First-principles data

omeiite (OsAs2) in Pnnm by G₀W₀@r²SCAN -> smallest vertical quasi-particle gap at the G₀W₀ level with an r²SCAN reference 1.29 eV, difference between the direct and fundamental band gaps (G0W0 from r2SCAN) 0.28 eV
Ba<sub>2</sub>NbO<sub>3</sub>N in Pnma, start: r²SCAN by G₀W₀@r²SCAN -> smallest vertical quasi-particle gap at the G₀W₀ level with an r²SCAN reference 4.73 eV, difference between the direct and fundamental band gaps (G0W0 from r2SCAN) 0.00 eV
monoclinic BaBiO<sub>3</sub> in C2/m by G₀W₀@r²SCAN -> smallest vertical quasi-particle gap at the G₀W₀ level with an r²SCAN reference 1.84 eV, difference between the direct and fundamental band gaps (G0W0 from r2SCAN) 1.04 eV
Y2(SeO3)2(SeO4) in C2/c by G₀W₀@r²SCAN -> smallest vertical quasi-particle gap at the G₀W₀ level with an r²SCAN reference 7.18 eV, difference between the direct and fundamental band gaps (G0W0 from r2SCAN) 0.06 eV